Computed values

HfPt$_{8}$ (space group I4/mmm, #139) by r²SCAN+rVV10 -> calculated band gap 0.00 eV
CdSbS$_{2}$Cl (space group Pnma, #62) by HSE06+D3 -> calculated band gap 2.49 eV
SrZrGeO$_{5}$ (space group C2/c, #15) by HSE -> calculated band gap 5.50 eV
α-lanthanum metaborate by r²SCANh -> calculated band gap 6.92 eV
FeIr (space group P$\bar{6}$m2, #187) by r²SCAN -> calculated band gap 0.00 eV
Sr$_{2}$Ga$_{2}$O$_{5}$ (space group Pbca, #61) by r²SCANh -> calculated band gap 4.66 eV
famatinite-type InGa3P4 (space group I-42m) by HSE -> calculated band gap 2.23 eV
Gd$_{3}$AlS$_{6}$ (space group Cmc2$_{1}$, #36) by HSE -> calculated band gap 3.13 eV